DFT results

formula; symmetry; system; functional; remark; calculated band gap E_g [eV]
Ti6C2O; P4_2/mnm; -; HSE06 hybrid DFT; -; 0.0
CdIn6Sr2; P-3m1; -; HSE06 hybrid DFT; -; 0.0
Cs2UO4; I4/mmm; +2.25% biaxial strain in the (001) plane; TASK; -; 2.2
GaFe2Mn; P4/mmm; -; HSE06 hybrid DFT; -; 0.0
GaTi3N2; P6_3/mmc; under 10 GPa; BLYP; -; 0.0
YBi2S4Cl; C2/m; under 1 GPa; M06-HF; -; 6.9
CdBr2; -; isolated sheet, uniaxial strain ε_yy = +1%, y in-plane and ⊥ shortest lattice vector; BLYP; -; 2.9
FeLuNO; P4/mmm; -; HSE06 hybrid DFT; doubtful; 1.1
C9H5N; P-1; +3% (010) biaxial strain, out-of-plane dimension fixed; SCC-DFTB+LJ (tight binding); -; 3.7
TaOBr3; Aem2; -; MS1; -; 2.5
PdRuZr4; P4/mmm; -; DFT-LDA; -; 0.0
Sc2MgSiSe6; R-3; -; DFT (PBEsol); -; 0.5
C4Br4S3; P-1; biaxial ε_∥ = +1.5%, (010) plane; r²SCAN+D3(BJ); -; 1.5
Cd5HgO6; C2/m; +0.8% biaxial strain in the (001) plane; r2SCAN meta-GGA; -; 0.0
Al6Eu2CaGe6; P-31m; -; optPBE-vdW; -; 0.0
LaFeO3; Imma; -; ωB97X; -; 8.5
In5LiS4Se4; P-42m; +1% [110] uniaxial strain; evGW0@r²SCAN; -; 2.4
AlGa4AgSe8; P-42m; -; HSE03; -; 1.3
Ni4CoPtFe2; P4/mmm; -; DFT-LDA; -; 0.0
NiCo2Si2; P3m1; in the Pd2NiSi2 lattice; OFR2; -; 0.0
Ge2H6O2S; Cmcm; -; DD-r²SCANH; -; 6.0
Sn3In3SrBa2H3; R3; -; HSE06 hybrid DFT; -; 0.9
Cu7Pt2; P-31m; -; r²SCAN+rVV10; -; 0.0
Fe2Cu2Sr3O5S2; I4/mmm; biaxial ε_∥ = -2%, (001) plane; r2SCAN meta-GGA; -; 0.0
SnGaIr2Fe4; P-4m2; -; HSEsol; -; 0.0
CdAuLaCa; F-43m; in the CaLaAuZn lattice; HSEsol; -; 0.0
VTiN2; R-3m; -2.4% [11-20] uniaxial strain; PBEsol+DMFT; -; 0.0
NiPt2Fe3; C2/m; under 9 GPa; HSE12s; -; 0.0
CTe2; R-3c; under 1 GPa; optB86b-vdW; -; 0.9
In4YLaCa2Si4; C2/m; -; WC; -; 0.0
Zn2Cd5Se3Te4; Imm2; -; HSE06 hybrid DFT; -; 0.0
LaCdPO; R-3m; -; sX-LDA; -; 1.8